{"formula": "MnPS3", "sg": "C2/m", "xc": "vdW-DF2", "remark": "in its own antiferromagnetic order", "magnetic moment per atom [μ_B/atom]": 0.00}
{"formula": "α-MnS", "sg": "Fm-3m", "xc": "r2SCAN+D3", "remark": "D3 may have made this false; in its own antiferromagnetic order", "magnetic moment per atom [μ_B/atom]": 0.00}
{"formula": "delta3-MoN", "xc": "DFT (r2SCAN)", "magnetic moment per atom [μ_B/atom]": 0.00}
{"formula": "C40 NbSi2", "sg": "P6_222", "xc": "r2SCANh", "magnetic moment per atom [μ_B/atom]": 0.00}
{"formula": "full-Heusler InMnCu2", "xc": "SCAN", "magnetic moment per atom [μ_B/atom]": 1.01, "measured": "saturation moment per atom = 1 μB"}
{"formula": "ilmenite FeTiO3", "sg": "R-3", "xc": "revTPSS", "magnetic moment per atom [μ_B/atom]": 0.80}
{"formula": "Cr3Si", "sg": "Pm-3n", "xc": "rVV10", "magnetic moment per atom [μ_B/atom]": 0.00}
{"formula": "Mn5Si3O12 garnet", "xc": "DFT (PBE)", "remark": "in its own antiferromagnetic order", "magnetic moment per atom [μ_B/atom]": 0.00}
{"formula": "L12 Pt3Cr", "xc": "B3LYP", "remark": "in its own antiferromagnetic order", "magnetic moment per atom [μ_B/atom]": 0.00, "measured": "saturation moment per atom = 0.545 μB (Cu3Au type, 0 K, ordered state)"}
{"formula": "Al20Ti2La", "sg": "Fd-3m", "xc": "hybrid DFT (HSE06)", "magnetic moment per atom [μ_B/atom]": 0.00}
{"formula": "monoclinic CuO", "sg": "C2/c", "xc": "DFT (r2SCAN)", "remark": "in its own antiferromagnetic order", "magnetic moment per atom [μ_B/atom]": 0.00}
{"formula": "RbOs2O6", "sg": "Fd-3m", "xc": "optB86b-vdW", "magnetic moment per atom [μ_B/atom]": 0.00}
{"formula": "perovskite CuKF3", "sg": "I4/mcm", "xc": "HSEsol", "remark": "in its own antiferromagnetic order", "magnetic moment per atom [μ_B/atom]": 0.00}
{"formula": "spinel Cr2CdO4", "xc": "r2SCAN+D3", "remark": "in its own antiferromagnetic order", "magnetic moment per atom [μ_B/atom]": 0.00}
{"formula": "CeIr2", "sg": "Fd-3m", "xc": "HSE06+D3", "magnetic moment per atom [μ_B/atom]": 0.00}
{"formula": "rocksalt MnO", "sg": "Fm-3m", "xc": "r2SCAN0", "remark": "in its own antiferromagnetic order", "magnetic moment per atom [μ_B/atom]": 0.00}